DFT results

## β-USi2 in P6/mmm
r²SCAN results
remark: doubtful: the cell isn't fully relaxed
DOS within ~0.2 eV of E$_F$: 1.193 states/eV per atom
average Fermi velocity: 2.143 10⁵ m/s
spin polarization near the Fermi level: 56.43 %
maximum atom-resolved spin moment: 2.010 μB

## CsCl-type lanthanum antimonide
r²SCAN results
DOS within ~0.2 eV of E$_F$: 0.504 states/eV per atom
average Fermi velocity: 3.676 10⁵ m/s

## CuNdPb in #194
PBEsol+SOC results
remark: not the ground state
DOS within ~0.2 eV of E$_F$: 2.881 states/eV per atom
maximum atom-resolved spin moment: 3.077 μB
maximum absolute m$_{orb}$ over all atomic sites: 2.405 μB

## B$_6$Hf$_2$V in #191
WC results
DOS within ~0.2 eV of E$_F$: 0.344 states/eV per atom